Calculated properties

* wurtzite AlN [P63mc, #186], Mn substitutional on Al, charge +1, spin 3/2, about Cs symmetry, nucleus: Al with 4 N at 1.87 to 1.93 Å, 3.15 Å from the atom with the most spin, mean of 2 alike: r²SCAN on HSE06 geometries ²⁷Al C_Q 4.15 MHz, Voronoi spin population of the atom 0.011 electrons
* sapphire (Al2O3), defect pair of a Cu interstitial defect and a N substitutional on O, charge +2, spin 1, about C1 symmetry, nucleus: Al with 5 O at 1.83 to 1.99 Å and 1 N at 2.03 Å, 3.65 Å from the atom with the most spin: HSE ²⁷Al C_Q -3.78 MHz, quadrupolar asymmetry parameter η_Q 0.57, Voronoi spin population of the atom 0.012 electrons, integrated s spin density inside the atomic PAW sphere 0.001 electrons, p-projected spin magnetization within the atom's PAW sphere 0.004 electrons, atomic d spin population ρ_d (PAW sphere) 0.003 electrons